optB88-vdW//rev-vdW-DF2 run on the reaction Ti(CH3)2Cp2(g) + 31/3 SiH2Cl2(g) → TiSi2(s) + 25/3 SiCl2(g) + 6 C2H4(g) + 13/3 H2(g) + 4 HCl(g) (remark: this method missed its lab check, putting depositions too far uphill) finished: reaction energy (electronic) = 15.83 eV, Gibbs reaction energy at 200 °C, all gases at 1 bar each = 7.47 eV, Gibbs reaction energy at 300 °C, all gases at 1 bar each = 5.80 eV, Gibbs reaction energy at 400 °C, all gases at 1 bar each = 4.15 eV
r²SCAN+rVV10//rev-vdW-DF2 run on reaction Ir(hfac)(CO)2(g) + 4 CH3CH(CH3)OH(g) → Ir(s) + 4 CH3C(CH3)O(g) + 3/2 C2H2(g) + 4 CO(g) + 6 HF(g), hfac: hexafluoroacetylacetonate (remark: this method missed its lab check, putting depositions too far uphill) finished: reaction energy (electronic) = 7.55 eV, Gibbs reaction energy at 200 °C, all gases at 1 bar each = -1.41 eV, Gibbs reaction energy at 300 °C, all gases at 1 bar each = -3.08 eV, Gibbs reaction energy at 400 °C, all gases at 1 bar each = -4.75 eV